DFT results

When Ni-site Ir in BaCo3NiO8 in #166 (1 in 4) is calculated with EV93, the net spin moment of the cell is 5.005 μB and the largest spin moment on one atom is 0.714 μB.